DFT results

Crystal, Case, Theory, Remark, Result
ferroelectric orthorhombic HfO₂, "interstitial Pd atom, at the lowest point of the migration energy curve", hybrid DFT (HSE06), a rival form or path lies close; not checked against measurements, "relaxation volume in charge state +2 with the Fermi level at the valence band maximum 18.8 Å³; ΔV_rel (q = +2, EF = EC) 21.6 Å³"
Pd adatom on suspended single-layer 1H-MoS₂ with a single Re_Mo substitution, -, rev-vdW-DF2 on r2SCAN+rVV10 geometries, the same calculation in r2SCAN+rVV10 missed its lab check, "adsorption energy at the most stable site, relative to the isolated atom (positive = bound) 2.36 eV; energy at the top of the pass-through barrier, relative to the atom far from the sheet 2.27 eV; energy at the global minimum site vs. adatom on the pristine sheet -0.02 eV; transition-state energy for passing through the sheet, relative to an adatom on the pristine sheet 4.62 eV"